Compound, Case, Theory, Remark, C_Q(¹⁷O) [MHz]
underdense amorphous InGaZnO4 of density 5.24 g/cm³, "O atom (bonded to 1 In, 1 Ga and 1 Zn at 1.83 to 2.05 Å) (the higher in coupling of 2 such), melt-quench model no. 7, without defects", HSE06 on r²SCAN geometries, such values missed their lab check; a learned potential made the glass, 4.98